Calculated properties

rSCAN gives Rb2HCl in P4/mmm (remark: doubtful: it includes the strain energy of another functional's geometry) a ΔE_mix vs. Fm-3m RbCl and Fm-3m RbH of 26.88 meV per atom.